crystal; symmetry; functional; remark; formation energy referenced to the Fm-3m phases of AgCl and AgBr [meV atom⁻¹]
ordered AgBr0.5Cl0.5; P4/mmm; TPSS; doubtful: it includes the strain energy of another functional's geometry; 5.573